First-principles data

DFT (PBEsol) gives Ta2MoIr3 (space group Pmc2_1) a DOS within ~0.4 eV of EF of 0.631 states/eV per atom and a formation energy referenced to the Pmma phases of MoIr and TaIr of -20.41 meV atom⁻¹.

DFT (PBEsol) predicts that a Na dopant on a K site (Na_{K}) in KAgCl3 (space group C2/c) (1 in 6) has a computed largest gap near EF of 2.501 eV and a computed energy separation between the highest filled and lowest empty states of 0.000 eV.

HLE16 gives the (11-20) face of zirconium(IV) nitride (Zr3N4) (space group R-3m) (8.5 Å film) a computed band gap of 1.34 eV. Measurements on bulk Zr3N4 (cubic Th3P4 type, I-43d) find a band gap of 1.6 eV (direct; spectroscopy combined with theory, soft X-ray spectroscopy).

DFT (PBEsol) gives an Au dopant on a Si site (Au_{Si}) in β1-trinickel silicide (11.1% Au) a lattice parameter a of 3.484 Å, a mean distance between the dopant and its 12 nearest neighbours of 2.546 Å and an atomic volume change ΔΩ/Ω0 of 1.996 %.

DFT (PBEsol) predicts that a Ca dopant on an Y site (Ca_{Y}) in YGa5Al (space group P4/mmm) (25% Ca) has a DOS within ~0.4 eV of EF of 0.369 states/eV per atom.

DFT (r2SCAN) gives a neutral K vacancy (V_{K}) in CsKSb3 (space group Fmmm) (30-atom cell, from the pure elements) a defect formation enthalpy ΔHf of 2.14 eV.

EAM (force field) predicts that MgTiTa (space group P4/nmm) has a volume per atom of 19.8 A^3/atom.

EAM (force field) gives Co3PdNi2 (space group P3m1) a volume per atom of 11.8 A^3/atom.

TASK predicts that a neutral Al-on-As antisite (site 3 of 5) in In4Al4As5Sb3 (space group Cm) (32-atom cell) has a computed largest gap near EF of 0.327 eV and a computed energy separation between the highest filled and lowest empty states of 0.000 eV.

HSE06+D3 predicts that HfZrTiSe6 (space group P312) has a formation energy referenced to the P-31m phases of Hf2TiSe6 and Zr2TiSe6 of 0.344 meV atom⁻¹.

r²SCAN+SOC predicts that Cd substituting for Sc in Y2ScAg (space group P4/mmm) (1 in 8) (remark: doubtful: it includes the strain energy of another functional's geometry) has a substitution energy of -0.74 eV.

DFT (r2SCAN) gives a Li dopant on an Al site (Li_{Al}) in aluminum diboride (AlB2) (space group P6/mmm) (1 in 24) a lattice parameter a of 2.993 Å, a lattice constant c of 3.253 Å, a mean distance between the dopant and its 12 nearest neighbours of 2.380 Å and an atomic volume change ΔΩ/Ω0 of -0.482 %.